DFT results

Crystal & Case & Method & Remark & Distance between the bismuth solute and its closest oxygen neighbor [Å] & Distance between the bismuth solute and its closest copper neighbor [Å] & q_Bader of the Bi solute [e] & Site volume of the Bi solute from Voronoi tessellation [Å^3] \\
\hline
Bi segregant at the O-terminated Cu(111)/α-Al2O3(0001) coincidence interface & solute at its lowest-energy site, one per 0.72 nm², with Al2O3 strained -4.2% and -4.2% to fit a 13:4 surface-cell match at 13.9° rotation & r2SCAN & an idealized interface, with no sites tried inside the Al2O3; the host has moments that may be an artifact & 2.02 & 2.58 & 1.73 & 13.1 \\